First-principles data

- carbon (space group Fd-3m), (111)[11-2] shear loading, all other σij = 0: r2SCAN meta-GGA relative change in shear-plane spacing at 21% shear strain 1.6 %, relative change in shear-plane spacing at 24.5% shear strain 2.0 %, relative change in shear-plane spacing at 28% shear strain 2.5 %, relative change in shear-plane spacing at 31.5% shear strain 2.9 %, relative change in shear-plane spacing at 33.2% shear strain 3.0 %
- one added water molecule (whole or as two hydroxyls) in amorphous In-Zn oxide (In:Zn = 2:1), charge 0, as two hydroxyls, with O bonded to Zn at 2.00 Å, In at 2.17 Å, In at 2.56 Å, and O bonded to Zn at 1.93 Å, Zn at 1.98 Å, In at 2.55 Å: r2SCAN meta-GGA (remark: a learned potential made the glass) highest harmonic vibrational frequency of the defect atoms (host fixed) 3172 1/cm, ⟨q_Bader⟩ of those O atoms -1.29 e
- the reaction MoCp2Cl2* + SiH3* → MoCp2Cl* + SiH3Cl* on Mo(110): RPBE//rev-vdW-DF2 (remark: this method puts whole depositions too far uphill) ΔE of reaction with adsorbates at infinite separation -1.81 eV
- low-density amorphous InGaZnO4 (mass density 5.53 g/cm³) containing an H_i defect, model 7 (168 atoms/cell): HISS + transition-state theory with r²SCAN prefactors (remark: a learned potential made the glass; the activation energy is too high, to judge by measurements) log10 defect diffusivity (cm²/s), 100 °C, EF at conduction band minimum, trapping at q = -1 -19.3, log10 defect diffusivity (cm²/s), 200 °C, EF at conduction band minimum, trapping at q = -1 -15.5, log10 defect diffusivity (cm²/s), 300 °C, EF at conduction band minimum, trapping at q = -1 -13.0, log10 defect diffusivity (cm²/s), 400 °C, EF at conduction band minimum, trapping at q = -1 -11.3
- amorphous Al2O3 with 7.2 OH per nm², surface Al atom (bonded to 4 O, and to O of the adsorbate; 2.4 Å below the adsorbate-free surface's top heavy atom) beside reacted CO2 (turned into CHO3 (with OH from the slab, on Al)), coverage 0.90 per nm²: PBEsol ΔSCF on r²SCAN+rVV10 geometries (remark: one small patch, and a learned potential made the glass; the surface is metastable, as it has a lower form; other products may be lower) aluminum 2p3/2 core-electron binding energy shift (ΔCEBE) from the same level in the substrate 1.07 eV
- isolated neutral Li–B diatomic system, CM-frame energies, classical scattering off the repulsive wall of the lowest electronic state found: scalar-relativistic Hartree-Fock (remark: not checked against measurements) cross section for momentum transfer at an energy of 100 eV 0.737 Å², cross section for momentum transfer at an energy of 300 eV 0.305 Å², cross section for momentum transfer at an energy of 1000 eV 0.0871 Å², cross section for momentum transfer at an energy of 3000 eV 0.0209 Å²
- amorphous In-Ga-Zn oxide (In:Ga:Zn = 2:1:3), O atom (bonded to 2 In and 1 Zn; to 3 In and 1 Zn without the defect; 2.95 Å from the defect) at an O vacancy (charge +2; the missing O was bonded to 1 In and 2 Zn; nearest metals Zn at 2.2 Å, Zn at 2.3 Å, In at 2.4 Å, Zn at 3.1 Å and In at 3.1 Å): r2SCAN meta-GGA (remark: not checked against measurements; a learned potential made the glass; without the cell's charged background, about 0.2 eV higher per unit of positive charge; with the core hole its sign may differ) initial-state O 1s binding energy relative to the average for oxygen in the defect-free film 0.48 eV, initial-state O 1s core-level binding energy shift relative to the same atom in the defect-free structure 0.25 eV
- aqueous cleavage of the Ge-Si bond of GeH-Si at a corner of a ten-atom cage cut from silicon and capped with H, as on a (111) face, with Si elsewhere (a cluster model of SiGe) by water, 3 additional explicit water molecules, pure water, direct pathway without an adduct, not the lowest path found: ωB97M-V/C-PCM//B3LYP-D4 (remark: this method missed its lab check; ωB97M-V's barriers for Ge and SiGe are far above those from measured etch rates) overall free-energy barrier ΔG‡ (25 °C, largest climb from the reactants or any earlier minimum) 208.9 kJ/mol
- m-hafnium dioxide, substitutional W on the Hf site (WHf), charge -1, spin 3/2, about C1 symmetry, nucleus: O with 3 Hf at 2.07 to 2.13 Å and 1 W at 2.72 Å, 2.72 Å from the atom with the most spin: HSE06 hybrid DFT smallest-magnitude principal value of the ¹⁷O hyperfine tensor -12.2 MHz, principal component of A(¹⁷O) with the second-largest magnitude -12.5 MHz, largest-magnitude principal value of the ¹⁷O hyperfine tensor -17.8 MHz, core correction A1c to the ¹⁷O Fermi-contact hyperfine coupling 1.31 MHz
- 180° domain boundary on (10-10) in wurtzite BeO, zigzag inversion domain boundary IDB*: r²SCAN+rVV10 mean Be bond length inside a domain 1.643 Å, mean Be bond length at the domain wall 1.636 Å, mean beryllium bond length at the transition state of the moving domain wall 1.627 Å
- isolated neutral H–Ga diatomic system, lowest state found, referenced to the free atoms: scalar-relativistic Hartree-Fock (remark: not checked against measurements) interatomic potential at 0.25 Å 413.7 eV, interatomic potential at 0.3 Å 266.7 eV, interatomic potential at 0.35 Å 179.5 eV, interatomic potential at 0.4 Å 125.9 eV, interatomic potential at 0.45 Å 91.41 eV, interatomic potential at 0.5 Å 68.36 eV
- reaction CoCp(CO)2* → Co(CO)2* + (Cp)* on Co/Si-terminated CoSi2(110): harmonic transition-state theory on rev-vdW-DF2 (remark: this method missed its lab check on barriers; it probably has a faster way to split) lg(k_fwd/s⁻¹) at 200 °C 10.1, lg(k_fwd/s⁻¹) at 300 °C 10.8, lg(k_fwd/s⁻¹) at 400 °C 11.2, log10 of the backward rate constant in site⁻¹ s⁻¹ at 300 °C and unit coverages 5.9, reactive sticking coefficient at 300 °C (log10) 0.0
- gaseous ZrEtCl, name: chloro(ethyl)zirconium: ωB97X-D3(BJ) (remark: a ground state's spin is unsure) Hirshfeld charge on Zr 0.41 e, Hirshfeld partial charge on the ethyl (Et) ligand -0.15 e, Hirshfeld charge on Cl -0.26 e, spin population (Hirshfeld) of the zirconium atom 1.83, Hirshfeld spin on the Et ligand 0.14, spin population (Hirshfeld) of the chlorine atom 0.04
- tetragonal HfO2 in P42/nmc with Al at 3.12% and Gd at 3.12% of the cation sites and O vacancies at 1.56% of the O sites for charge neutrality, cell and ions relaxed to zero stress, single Hf30AlGdO63 SQS cell: r²SCAN+rVV10 (remark: the tetragonal cell is distorted, and is tetragonal only on average) crystal density 10.205 g cm⁻³, effective polar phonon wavenumber 227 1/cm
- amorphous In-Ga mixed oxide with a molar In-to-Ga ratio of 1:2, O atom (bonded to 1 In and 2 Ga at 1.82 to 2.04 Å), non-defective cell, melt-quench realization 2: r2SCAN meta-GGA (remark: such values missed their lab check; a learned potential made the glass) ¹⁷O C_Q 5.45 MHz, quadrupole asymmetry parameter η 0.60
- dinickel silicide (space group Pnma), off-center H on the Ni site, Wyckoff 4c site of Ni, shortest interatomic distance 2.32 Å (to Si): DFT (PBEsol) (remark: not checked against measurements) relative formation energy of H (most stable site = 0) under extreme Ni-rich conditions, at which a native defect forms at no energy cost 1.44 eV, relative formation energy of H (most stable site = 0) under extreme Si-rich conditions, at which a native defect forms at no energy cost 0.00 eV, ΔEf relative to the most stable H site (midpoint chemical potentials) 0.36 eV
- single adsorbed Cu atom on Cu(111) surface-alloyed with Ga to 25% of the top layer: transition-state theory on RPBE with r²SCAN+rVV10's prefactor (remark: not checked against measurements; the added element's arrangement is assumed; only a scale, as the barrier is under 3 kT) jump rate per path along the easiest diffusion direction at 400 °C 1.4e+11 s⁻¹
- C replacing N at the 180° (21-30) DW in wurtzite-phase AlN, kinked IDB* (one kink per 2½ cells) advancing by kink motion, +4% biaxial strain in the plane normal to the polar axis, defect charge -1, wall area per defect 83 Å²: HSE06 on r²SCAN+rVV10 geometries (remark: not checked against measurements; uncorrected for its images' field, which can attract the wall) energy barrier for the domain wall to step through the defect in the easier direction 0.499 eV, activation energy for the domain wall to step through the defect (harder direction) 0.501 eV, overall barrier to wall passage through the defect, lower-barrier direction 0.712 eV, overall DW propagation barrier across the defect site (harder direction) 0.723 eV
- hydroxylated low-cristobalite SiO2(101) with 4.9 non-geminal silanols per nm², etch step (*NH)(*O)2SiF + H(g) → (*O)2SiHF + *NH• (H• breaking the Si-N back bond, from the Si side; NH in place of one of the site's O neighbours), 1.63 nm² slab cell: HSE06-D3(BJ)//r²SCAN+rVV10 (remark: this method missed its lab check on barriers; semilocal DFT tends to lower or remove radicals' barriers; the saddle may be that of another motion) Ea from the adsorbed state 1.74 eV, transition state energy with respect to the separated reactants 1.70 eV, overall activation energy, taken as the largest climb from any state to a later one 1.74 eV
- [Mn(H2O)6]²⁺ + C2H6O7P2²⁻ = [Mn(C2H6O7P2)(H2O)4] + 2 H2O (aqueous), ligand, in any protonation state: 1-hydroxyethane-1,1-diphosphonate: LC-ωPBE-D3(BJ)/SMD//B3LYP-D4 with no outer waters (remark: the same calculation in ωB97M-V/SMD missed its lab check; the method's mean absolute error on like measurements is 8.8 log units) binding constant expressed as log10 K at 25 °C 15.2
- 4H-carborundum (space group P6_3mc), complex of an O interstitial and substitutional As on the Si site (O(i)–As(Si)), polytype: 4H, site: Si (k), charge: 0, electron spin: 1/2, defect point group: ~C1: PBEsol on HSE06 geometries (remark: this charge is never the stable one; probably depends on the cell's size) sum of As atomic spin populations 0.01 electrons, sum of C atomic spin populations 0.32 electrons, sum of O atomic spin populations 0.01 electrons, sum of Si atomic spin populations 0.66 electrons
- oxygen vacancy in TiN(001)/monoclinic HfO2(010)/TiN(001) capacitor stack with 3.7 nm⁻² of additional oxygen, in the m-HfO2 dielectric, 7.0 Å from the terminating plane of the electrode at interface 1, first shell of 4 Hf, density per area 9.4×10¹³ cm⁻²: HSE06 hybrid DFT (remark: one site in one model) Bader charge transfer from defect to electrode, in electrons gained by the electrode 1.15, d_min(Hf–Hf) across the vacancy 3.64 Å
- CHCHCHCHCH* → CHCHCHCHC* + H* on Ru(10-11): r²SCAN+rVV10//rev-vdW-DF2 (remark: the same calculation in rev-vdW-DF2 missed its lab check) barrier height from the adsorbed reactant to the transition state 0.26 eV
- gas-phase dissociative electron attachment e⁻ + ZnH(SMe) → Zn(SMe) + H⁻: ωB97M-V//ωB97X-D3(BJ) (remark: not checked against measurements) thermochemical reaction threshold ΔE(0 K) 2.58 eV
- P21/c HfO2 with 9.38% of the cations replaced by Si, cell and ions relaxed to zero stress, single Hf29Si3O64 SQS cell: HSE06 hybrid DFT (remark: not checked against measurements; the monoclinic phase is strongly distorted) calculated bandgap energy (counting any defect levels) 5.98 eV
- hydroxylated monoclinic-phase ZrO2 (001), bridging OH site density 7.5 per nm², reaction O-H* + O-Hf(C5H5)(NMe2)2* → (O)2Hf(C5H5)(NMe2)* + HNMe2 (later ligand exchange; following O-H* + HfCp(NMe2)3 → O-Hf(C5H5)(NMe2)2* + HNMe2; the grafted Hf is bonded to two O and one OH of the surface), in-plane supercell area 1.07 nm²: r²SCAN+rVV10 TS distance between the H and N atoms that become bonded 1.41 Å, d(O–H) at the TS (bond cleaved) 1.15 Å, d(Hf–N) at the TS (bond cleaved) 2.30 Å, lower bound on the imaginary vibrational wavenumber of the transition state 645 1/cm
- amorphous In-Ga-Zn oxide (In:Ga:Zn = 2:1:2), O atom (neighbours Ga at 1.84 Å (which has 3 O), Zn at 2.01 Å (4 O), In at 2.23 Å (5 O), Ga at 2.31 Å (5 O); 2.82 Å from the defect) at an O vacancy (charge +1; the missing O was bonded to 2 Ga and 1 Zn; nearest metals Ga at 1.6 Å, Ga at 1.9 Å, Zn at 2.1 Å, Zn at 3.0 Å and In at 3.2 Å): HSE06 on r²SCAN geometries (remark: a learned potential made the glass; this form is never the stable one in HSE06) Ns↑ − Ns↓ in the atom's PAW sphere 0.005 electrons, np↑ − np↓ within the atomic PAW sphere 0.048 electrons
- polar orthorhombic (Pca21) ZrO2 with Be on 9.38% of the cation sites and compensating vacancies on 4.69% of the O sites, stress-free, one quasi-random Zr29Be3O61 cell, single domain, axis 1 the long one and 3 along the polarization as counted from fluorite: DFT-LDA (remark: not checked against measurements; the polar phase is strongly distorted; a more distorted form of the stress-free polar phase is lower) C44 65 GPa, C55 65 GPa, C66 83 GPa
- Ta segregated to the coincidence interface between Cu(111) and Ru(0001), one solute atom per 0.72 nm², with Ru strained -2.7% and -2.7% to fit a 13:12 surface-cell match at 16.1° rotation: r2SCAN meta-GGA (remark: not checked against measurements; an idealized interface, with no sites tried inside the Ru) segregation energy at the most stable site, relative to a substitutional site in bulk Cu (negative = favorable segregation) -1.28 eV
- initially bare Al(111), after adsorbing 10.9 Br per nm², 0.83 nm² cell: rev-vdW-DF2//r²SCAN+rVV10 (remark: a rebuilt layer, which a real surface needn't reach; r2SCAN+rVV10 missed its lab check on level shifts) φ 5.63 eV, Φ(modified) − Φ(unmodified) 1.39 eV
- gaseous BMe3(NHMe2): PBE0-D3(BJ) molecular dipole 4.55 D, energy of the highest occupied molecular orbital -7.29 eV, calculated HOMO-LUMO energy gap 6.83 eV, ZPVE 556.7 kJ/mol, S°_298 398 J/(mol K), harmonic vibrational frequency of the most intense IR band 3063 1/cm
- cubic indium sesquioxide, substitutional Hg on the In site (HgIn), lowest formation energy configuration for each q: r2SCAN meta-GGA (remark: not checked against measurements) lowest principal value of the defect elastic dipole, q = -1, Fermi energy at the valence-band maximum (expansion positive) 6.1 eV, intermediate principal component of the defect elastic dipole in charge state -1, Fermi energy at the valence-band maximum, positive for a defect that expands the host 7.7 eV, largest eigenvalue of the defect force-dipole tensor at charge -1, with the Fermi level at the valence band edge (positive when the defect expands the lattice) 7.7 eV